Calculated properties

When the (100) surface of Nb2AsP in Imm2 (8.4 Å film) is calculated with DFT (PBEsol), the D(E) averaged from about 0.2 eV below to about 0.2 eV above EF is 0.700 states/eV per atom.

We ran DFT (PBEsol) on Al2CS in R3m and found that its V/N is 15 A^3/atom.

When fcc cobalt metal (110) (d_slab = 4.9 Å) is calculated with DFT (PBE) (remark: doubtful), the D(E) averaged from about 0.2 eV below to about 0.2 eV above EF is 3.496 states/eV per atom.

We ran PET-MAD-S 1.6+D3(BJ) (machine-learned potential) on WAsBr in P6₃mc, No. 186 and found that its bulk elastic modulus is 50 GPa.

When Ge₁₈SnSi in Cm, No. 8 is calculated with GFN1-xTB (tight binding), the longitudinal sound speed in the polycrystalline material is 4.758 km s⁻¹, the shear sound speed (polycrystalline) is 2.533 km s⁻¹ and the Debye temperature from elastic constants is 289.7 K.

We ran DFT (PBE) on the (11-20) surface of HfWN2 in P-6m2 (5.9 Å film) and found that its workfunction is 4.1 eV.

We ran DFT (PBE) on O-site N (next to 4 Be) in Be₃ZnO₄ in Amm2, No. 38 (1 out of 16) and found that its total magnetic moment per cell is 0.999 μB and its maximum site-projected spin moment is 0.500 μB.

We ran DFT (PBE) on Ag₂IBr (100) in P4/nmm, No. 129 (d_slab = 4.3 Å) and found that its electron affinity χ is 3.7 eV.

When TaWMo (010) in Amm2, No. 38 (d_slab = 4.5 Å) is calculated with WC, the workfunction is 4.3 eV.

When a neutral missing vanadium atom in A15 V₃Ir (32-atom simulation cell) is calculated with r2SCAN meta-GGA, the avg. 1NN radial relaxation around the defect (+ outward, − inward) is -0.022 Å and the maximum host-atom displacement is 0.113 Å.

When Fe substituting for Ir in IrCo3Si4 in R3 (1 in 4) is calculated with MACE-MPA-0 (machine-learned potential), the substitution energy is 0.1 eV.

When Pb₂HfSnO₆ in Pmm2, No. 25 is calculated with r²SCAN+rVV10, the theoretical band-gap energy is 2.8 eV.